With PBEsol, we obtain for P substituting for Si in hexagonal WSi2 (P6222) (1 in 18) a substitution energy of 1.1 eV.

Calculations on a N_S center in Cu3AsS4 (P-43m) (1 of 16 replaced) with PET-OMAD-S (machine-learned potential) yield a substitution energy of 1.8 eV.

With HSE06, we obtain for a Bi_Zn center in spinel ZnGa2O4 (1 of 4 replaced) (remark: doubtful: it includes the strain energy of another functional's geometry) a substitution energy of 5.0 eV.

Calculations on an O_F center (2-fold site) in LiTl4F5 (I4/m) (1 of 15 replaced) with AM05 (remark: doubtful: it includes the strain energy of another functional's geometry) yield a substitution energy of 3.7 eV.

Calculations on a Te_Br center in Cs2MoBr6 (Fm-3m) (1 of 24 replaced) with r2SCAN (remark: doubtful: the cells may differ in a second way, such as a distortion that only some of them made, so their differences needn't come from the stated change) yield a substitution energy of 1.6 eV.

With r2SCAN, we obtain for a Li_Zn center (site 4 of 4) in Be2Zn4SeTe5 (Cm) (1 of 12 replaced) a substitution energy of -0.1 eV.

Calculations on a Ta_Zr center in SrLa2ZrO6 (R3) (1 of 4 replaced) with r2SCAN yield a substitution energy of 2.9 eV.

Calculations on an In_Nb center in L12 NbRu3 (1 of 8 replaced) with TM (remark: doubtful: it includes the strain energy of another functional's geometry) yield a substitution energy of 1.9 eV.